First-principles data

DFT (PBEsol) run on (100) TiMn₂Ga₃ surface (Cmmm, orthorhombic), 7.6 Å slab (remark: doubtful) finished: mean nearest-neighbour distance = 2.622 angstrom, film thickness (nucleus to nucleus) = 5.959 angstrom, shortest interatomic distance = 2.584 angstrom
HSEsol run on Rb2RuCl5Br (I4mm), (100) surface, 3.5 Å film finished: magnetization M = 0.2 μ_B/atom
PET-OMat-S (machine-learned potential) run on Mg5La4Y (P4/mmm) finished: volume per atom = 30 Å³/atom
DFT (PBEsol) run on (100) Li₂RaSnSe₄ surface (I4̄2m, tetragonal), 10.7 Å slab finished: γ_surf = 0.4 J m-2
DFT (PBEsol) run on Zr₅Pb₃ (P6₃/mcm, hexagonal), substitutional hafnium impurity at the zirconium site (8-fold site), substitution level 1/20 finished: substitution energy E_sub = 0.3 eV
OFR2 run on Mn5Rh (P-62m), (10-10) surface, 15.1 Å film finished: calculated electronic band gap = 0.0 eV
DFT (PBEsol) run on Pt2Ni8Ga (C2/m) finished: polycrystalline P-wave velocity = 5.322 km/s, vt (polycrystal) = 2.679 km/s, elastic Debye temperature θD = 396.1 K
DFT (r2SCAN) run on L12 TiRh₃, substitutional indium impurity at the titanium site, substitution level 1/8 finished: substitution energy E_sub = 1.9 eV